[HSE03] rhombohedral NiClI [R3m, rhombohedral], 2D sheet, 3L (remark: doubtful: the run may have ended in a false, metastable or unconverged electronic or spin state): magnetic moment = 0.7 μ_B/atom
[PBE] SrFe2As2 [I4/mmm], (101) surface, 7.5 Å film: magnetic moment = 0.7 μ_B/atom
[PBE] orthorhombic Fe2Co [Cmme, orthorhombic], (110) facet, 3.5 Å thick: magnetic moment = 2.5 μ_B/atom
[PBE] tetragonal Co2GaSn [P4/mmm, tetragonal]: magnetic moment = 0.3 μ_B/atom
[HSE06] tetragonal VNbO4 [I41md, tetragonal], (110) facet, 4.7 Å thick: magnetic moment = 0.3 μ_B/atom
[LDA] orthorhombic FeCoNi [Imm2, orthorhombic], (010) facet, 3.5 Å thick: magnetic moment = 1.7 μ_B/atom
[PBEsol] tetragonal V2MnCo [P4/mmm, tetragonal], (110) facet, 8.1 Å thick: magnetic moment = 0.1 μ_B/atom
[rev-vdW-DF2] tetragonal MnFePtNi [P4mm, tetragonal]: magnetic moment = 1.8 μ_B/atom
[PBE] tetragonal CaMnSi [P4/nmm, tetragonal]: magnetic moment = 0.7 μ_B/atom
[PBE] CaCo2As2, (101) film, about 11 Å thick (on the ordered crystal's own axes): magnetic moment = 0.1 μ_B/atom
[PBE] full-Heusler Ni2MnSn, (110) facet, 8.4 Å thick: magnetic moment = 1.1 μ_B/atom
[PBEsol] Ti3Cr2N5 [C2/m], (100) surface, 12.8 Å film: magnetic moment = 0.3 μ_B/atom